1. a-InGaZnO4 cooled at a rate of 3 × 10¹² K/s, O atom (bonded to 1 In and 2 Zn; 3.72 Å from the defect) at interstitial H (charge -1; as a hydroxyl; nearest metals Zn at 2.2 Å, In at 2.6 Å, Ga at 2.6 Å, In at 2.7 Å and In at 2.8 Å): r2SCAN (remark: such values missed their lab check; a learned potential made the glass; metals trap two of the electrons, and in HSE06 such forms are almost never as stable as charge +1; includes a lasting rearrangement of the glass) ¹⁷O C_Q -4.61 MHz, EFG asymmetry parameter η 0.86